Computed values

| Crystal | Space group | System | Theory | Result |
|---|---|---|---|---|
| KMnBi | P4/nmm | - | LAK | theoretical E$_{g}$ 0.68 eV |
| Co3NiSb6As6 | R-3 | - | DFT-PBE | formation energy per atom -0.20 eV per atom |
| PdCo$_{2}$Ni | P2$_{1}$/m, no. 11 | biaxial ε$_{∥}$ = +1%, (100) plane | PET-OMat-S (machine-learned potential) | mean atomic volume 12.2 A^3/atom |
| VTiSi | F$\bar{4}$3m, no. 216 | - | DFT-PBE | formation energy per atom 0.41 eV per atom |